- MnPd3O8 [R-3m]: r2SCAN net spin moment 0.00 μB/atom
- Ag3CoCl8 [P-3, trigonal]: r2SCAN+U net spin moment 0.00 μB/atom